Calculations on the (0001) surface plane of MnCo3 (R-3m, #166) (d_slab = 9.9 Å) with MEAM (force field) yield an E_surf of 1.76 J/m2. With HSE06, we obtain for chalcopyrite AgInS2 a calculated maximum gap around the Fermi energy of 1.469 eV and a calculated energy separation between the highest filled and lowest empty states of 1.469 eV. Experiment gives it a band gap of 1.9 eV (chalcopyrite). Calculations on Sr2Ti2O5 (P4/mmm, #123) with PBEsol+DMFT yield a max. long-lived d moment (PM state) of 0.180 μ_B and a maximum short-time (τ = 0) d-shell moment of 1.316 μ_B. Calculations on Cs2AgCl7 (I4/mmm) with PET-OMat-S (machine-learned potential) yield a G_Hill of 4.23 GPa, an E_Hill of 11.19 GPa and a Poisson's ratio from the Hill-averaged bulk and shear moduli of 0.323. Calculations on the (100) surface of RbNa2TaSe4 (I-42m) (15.1 Å film) with HSE06 yield a calculated band gap Eg of 2.82 eV. Calculations on La4YSe5 (I4/m, #87) with SevenNet-l3i5 (machine-learned potential) yield a bulk modulus of 74 GPa. With DD-RSH-CAM, we obtain for a neutral O-site vacancy (6-fold site) in Ba2LaNbO6 (I4/m, #87) (40 atoms/cell) (remark: doubtful) a total spin magnetic moment of the cell of 2 μ_B. With PET-OMat-S (machine-learned potential), we obtain for Ir5RhCo10 (C222, #21) a G_Hill of 122.2 GPa, an E_Hill of 287.1 GPa, a highest Gamma-point phonon wavenumber of the calculated cell of 243.7 1/cm, an alloy formation enthalpy from the I-4m2 parent compounds Rh3Co5 and Ir3Co5 of 0.530 meV/atom, a Poisson's ratio from the Hill-averaged bulk and shear moduli of 0.174 and a longitudinal wave speed cL in a polycrystal of 4.685 km/s. With PBEsol, we obtain for the (11-20) surface plane of Ga2Al2NP3 (R3m, #160) (d_slab = 9.2 Å) an E_vac − E_VBM of 5.37 eV. With HISS, we obtain for Cs2IBr3F2 (I4mm) (remark: doubtful) a hole effective mass (harmonic mean over directions) of 2.054 mₑ. With PBEsol+D3(BJ), we obtain for Cs2K2HgSb2 (R-3m, #166) a calculated band gap Eg of 0.70 eV. With WC, we obtain for the (001) surface of NaFeF3 (Pnma) (8.1 Å film) a density of electronic states g(E) within roughly 0.2 eV on either side of the Fermi level of 0.588 states/eV per atom, a degree of spin polarisation around EF of -100 % and a highest spin magnetic moment among all atomic sites of 3.661 μ_B. Calculations on a neutral F interstitial in Na5HCl4 (I4/mmm) (30-atom cell) with r2SCAN (remark: doubtful) yield a total spin magnetic moment of the cell of 1 μ_B and a highest spin magnetic moment among all atomic sites of 0.291 μ_B. With PBEsol, we obtain for Sc6As3Sb2Bi (C2/m) an E_f of -1.14 eV/atom. With HSE06, we obtain for a substitutional Sc impurity at the Lu site in LuO2 (C2/m, #12) (on 1 of 8 sublattice sites) a calculated maximum gap around the Fermi energy of 5.836 eV and a calculated energy separation between the highest filled and lowest empty states of 5.836 eV. Calculations on the (10-10) surface plane of LaCuGa (P-62m, #189) (d_slab = 6.1 Å) with r2SCAN yield a density of electronic states g(E) within roughly 0.2 eV on either side of the Fermi level of 0.820 states/eV per atom. Calculations on a neutral N-site vacancy (site 8 of 8) in ordered In0.375Ga0.125Al0.5N (Cm, #8) (32 atoms/cell) with PBEsol (remark: doubtful) yield a total spin magnetic moment of the cell of 0.497 μ_B and a highest spin magnetic moment among all atomic sites of 0.020 μ_B. With HSE06, we obtain for the (0 1 0) surface plane of CsAsH2 (Cm, #8) (d_slab = 11.9 Å) a z_max − z_min of the slab's atomic positions of 11.23 angstrom and a minimum nearest-neighbour distance of 1.520 angstrom. Calculations on InGa2As2Sb (I-4m2) with PBEsol yield a G_Hill of 31.73 GPa, an E_Hill of 80.41 GPa, an elastic constant C11 of 104.4 GPa, an elastic constant C12 of 24.68 GPa, an elastic constant C13 of 42.92 GPa and an elastic constant C33 of 87.88 GPa. Calculations on a substitutional vanadium impurity at the Pd site in PdAl (P213, #198) (6.25% V doping) with LDA yield a density of electronic states g(E) within roughly 0.4 eV on either side of the Fermi level of 0.315 states/eV per atom, a degree of spin polarisation around EF of 15.74 %, a total spin magnetic moment of the cell of 2.621 μ_B and a highest spin magnetic moment among all atomic sites of 2.024 μ_B. Calculations on the (101) surface of V8Sn (I4/mmm) (5.8 Å film) with LDA (remark: doubtful: it includes the strain energy of another functional's geometry) yield an E_surf of 2.67 J/m2. Calculations on a slab model of the (10-10) surface of Ta2NbP3 (film thickness ca. 10 Å, Miller–Bravais indices {11-20} in the hexagonal parent, Ti substitution at the outermost Ta positions) with mBEEF yield a density of electronic states g(E) within roughly 0.2 eV on either side of the Fermi level of 0.624 states/eV per atom. Calculations on a substitutional Be impurity at the Cu site (site 2 of 3) in Cu2C3S3 (P-1, #2) (on 1 of 8 sublattice sites) with MS1 yield a density of electronic states g(E) within roughly 0.4 eV on either side of the Fermi level of 0.193 states/eV per atom. Calculations on a substitutional Br impurity at the Se site in Ba5Bi2OSe (P4/mmm, #123) (on 1 of 4 sublattice sites) with PET-OMat-S (machine-learned potential) yield an energy of substitution of -0.02 eV.